DFT results

Within r2SCAN+rVV10, layered hexagonal (held flat) GaN with Zn on 12.5% of the cation sites and compensating vacancies on 4.17% of the N sites (stress-free, one quasi-random Ga42Zn6N46 cell) (remark: not checked against measurements) is found to have a lattice constant a of 3.333 Å and a lattice constant c of 4.641 Å.
Within LDA, anatase TiO2 with 1 Al for Ti and 1 V for Ti in 16 formula units (lowest arrangement found, stress-free, space group P1, the ideal anatase cell's axes a ≤ b) (remark: not checked against measurements) is found to have a lattice constant a of 3.726 Å, a lattice constant b of 3.738 Å, a lattice constant c of 9.405 Å, a volume per formula unit of 32.75 Å³ and a largest deviation of a cell angle from 90° of 0.2 degrees.
wurtzite-type AlN with indium substituted on 4.17% and lanthanum on 4.17% of the cation sites (stress-free, one quasi-random Al44In2La2N48 cell) was studied in HSE (remark: not checked against measurements), where its lattice constant a equals 3.160 Å and its lattice constant c equals 5.053 Å.
wurtzite AlN with Zn on 16.7% of the cation sites and Zr on 16.7% of the cation sites (stress-free, one quasi-random Al32Zn8Zr8N48 cell) was studied in r2SCAN+rVV10 (remark: not checked against measurements), where its lattice constant a equals 3.221 Å and its lattice constant c equals 5.060 Å.
Within GGA-PBEsol, wurtzite AlN with Cr on 41.7% of the cation sites (stress-free, one quasi-random Al28Cr20N48 cell) (remark: not checked against measurements; an electronic state is unsure) is found to have a lattice constant a of 3.139 Å and a lattice constant c of 4.967 Å.
Within r2SCAN+rVV10, perovskite SrHfO3 with 1 Si for Hf in 8 formula units (stress-free, space group R-3, pseudocubic axes a ≤ b ≤ c) (remark: not checked against measurements) is found to have a lattice constant a of 4.025 Å, a lattice constant b of 4.025 Å, a lattice constant c of 4.025 Å, a volume per formula unit of 65.22 Å³, a mean bond angle at the anions that join octahedra of 161.7 degrees and a largest deviation of a cell angle from 90° of 0.1 degrees.
Within LDA, Lu-substituted polar orthorhombic Hf0.5Zr0.5O2 with Lu on 6.25% of cation sites and 1.56% of the O sites vacant to compensate it ((111) film at -2% biaxial strain, one quasi-random Hf15Zr15Lu2O63 cell) (remark: not checked against measurements) is found to have a lattice constant a of 5.152 Å, a lattice constant b of 4.973 Å and a lattice constant c of 5.016 Å.
Within LDA, Sc-doped AlN in the planar-constrained layered hexagonal phase (25% cation substitution, dopants sequentially filling neighboring (0001) planes) (stress-free, Al36Sc12N48 cell) is found to have a lattice constant a of 3.409 Å and a lattice constant c of 4.144 Å.
Within r2SCAN+rVV10, polar orthorhombic Hf0.5Zr0.5O2 (S.G. 29, Pca21), 1.56% O site vacancies, uncompensated ((001) film at +2% biaxial strain, one quasi-random Hf16Zr16O63 cell) (remark: not checked against measurements) is found to have a lattice constant a of 5.354 Å, a lattice constant b of 5.140 Å and a lattice constant c of 4.995 Å.
zb-GaN:Sc with Sc on 8.33% of cation sites (stress-free, one quasi-random Ga44Sc4N48 cell) was studied in r2SCAN+rVV10, where its lattice constant a equals 4.521 Å.
ZB GaN containing 4.17% calcium and 4.17% hafnium (cation basis) (stress-free, one quasi-random Ga44Ca2Hf2N48 cell) was studied in LDA (remark: not checked against measurements), where its lattice constant a equals 4.503 Å.
Within r2SCAN+rVV10, wurtzite AlN with B on 20.8% of the cation sites (stress-free, one quasi-random Al38B10N48 cell) (remark: not checked against measurements) is found to have a lattice constant a of 2.996 Å and a lattice constant c of 4.812 Å.
the disordered fcc Cu0.917Si0.083 alloy was studied in r²SCAN, where its lattice constant a equals 3.583 Å, its mean Cu-Cu bond length equals 2.536 Å, its mean Cu-Si bond length equals 2.516 Å and its mean Si-Si bond length equals 2.700 Å.
ZB GaN containing 12.5% zinc and 12.5% hafnium (cation basis) (stress-free, one quasi-random Ga36Zn6Hf6N48 cell) was studied in r²SCAN (remark: not checked against measurements), where its lattice constant a equals 4.567 Å.
Within LDA, wurtzite AlN with Li on 8.33% of the cation sites and P on 8.33% of the cation sites (stress-free, one quasi-random Al40Li4P4N48 cell) (remark: not checked against measurements) is found to have a lattice constant a of 3.085 Å and a lattice constant c of 4.917 Å.
Sc-substituted GaN in the layered hexagonal phase, kept flat, with Sc at 33.3% cation-site occupancy (clamped to the wurtzite phase's (0001) plane at 0% biaxial strain, one quasi-random Ga32Sc16N48 cell) was studied in LDA (remark: not checked against measurements), where its lattice constant a equals 3.270 Å and its lattice constant c equals 4.761 Å.